Computed values

Calculations on CuLaS2 in P3m1 (at p = 2 GPa) with HSE06 yield a calculated E_g^dir of 2.847 eV.
With r2SCAN, we obtain for WTaO4 in P-421m a basal-plane ρ_e-ph at 300 K of 39.70 μΩ-cm, a c-axis electron-phonon resistivity at 300 K of 164.3 μΩ-cm, a total EPC strength λ of 0.393 and an electronic mean free path ℓ at 300 K of 4.349 nm.
Calculations on ordered Sn0.25Si0.25Ge0.5 in Pmm2 with SCAN yield a V/N of 25 A^3/atom.
Calculations on Ni5SiAs in P4/mmm (uniaxial strain ε = +1% along [001]) with r2SCAN yield a V/N of 12 A^3/atom.